Compound, System, Method, Remark, Result
an extra O atom in amorphous Hf41Si11N48, mean over cells, r²SCAN, "not checked against measurements; a most stable site has a host atom moved to another place, and a lower one may have been missed; a learned potential made the glass", zero-point correction to the solution energy at the most stable site (from triplet O2 gas) 0.03 eV
one additional S atom incorporated in an amorphous Ti37Al27C36 matrix, mean value for the set of cells, r²SCAN, "not checked against measurements; a site's energy may be too low, if the glass itself settled; a cell of the glass isn't fully settled; a most stable site has a host atom moved to another place, and a lower one may have been missed; the glass itself settled at a site, which makes this unsure; a learned potential made the glass", zero-point correction to the solution energy at the most stable site (from triplet S2 gas) 0.03 eV